We ran r2SCAN + harmonic transition-state theory on a Si DB (SiO2≡Si•) near the SiO<sub>2</sub>/strained Si<sub>0.75</sub>Ge<sub>0.25</sub>(110) interface (Si<sub>0.75</sub>Ge<sub>0.25</sub> lattice-matched to Si) (1.4 Å into the amorphous SiO2 from interface 1, total charge +1, reaction: Si-H + H in a bond of the channel → bare Si + H2) (remark: one path at one site in one model; only H's modes are counted; no tunnelling; the same calculation in HSE06 missed its lab check) and found that its forward H/D kinetic isotope effect at 125 °C is 3.2, its forward H/D kinetic isotope effect at 400 °C is 2.1, its deuterium kinetic isotope effect (k<sub>H</sub>/k<sub>D</sub>) for the backward reaction at 125 °C is 3.5 and its deuterium kinetic isotope effect (k<sub>H</sub>/k<sub>D</sub>) for the backward reaction at 400 °C is 2.5.
When one Pb atom on free-standing pristine hexagonal bilayer SiO2 is calculated with HSE06+rVV10 on r2SCAN+rVV10 geometries (remark: not checked against measurements), the trans-sheet penetration energy barrier measured from the as-landed position is 1.92 eV.
We ran r2SCAN+rVV10 on tetragonal-phase (P4mm) BaTiO<sub>3</sub>(001) with RuO<sub>2</sub>-terminated SrRuO<sub>3</sub>(001) top and bottom contacts shorted together (17 cation planes thick, ending in BaO, cubic perovskite SrRuO3 strained to fit the film, abrupt single-domain model, with Sr in place of all the outermost cations at its top interface, polarized toward the top interface, at the interface that the polarization points toward) (remark: not checked against measurements) and found that its density of atomic contacts across the interface between film-side O and electrode-side Ru is 6.4 per nm², its closest O(film)···Ru(electrode) contact is 1.99 angstrom, its mean interfacial bond length between film O and electrode Ru is 1.99 angstrom, its density of atomic contacts across the interface between film-side Sr and electrode-side O is 25.4 per nm², its closest Sr(film)···O(electrode) contact is 2.73 angstrom and its mean interfacial bond length between film Sr and electrode O is 2.73 angstrom.
We ran ωB97M-V//r2SCAN+rVV10 with a CCSD(T) cluster correction on the reaction N-H* + SiMe3(OMe) → N-SiMe3* + MeOH (first ligand exchange) on β-Si<sub>3</sub>N<sub>4</sub>(0001) with mixed NH<sub>2</sub> (6.0 per nm²) and NH (6.0 per nm²) termination (in-plane supercell area 1.50 nm²) (remark: r2SCAN+rVV10 missed its lab check on barriers) and found that its ΔE‡ (from the adsorbed state) is 1.54 eV, its E<sub>TS</sub> − E(separated reactants) is 1.02 eV, its reverse barrier from the adsorbed products is 1.13 eV and its energetic span of the reaction path, desorption included (largest rise from any state to a later one) is 1.54 eV.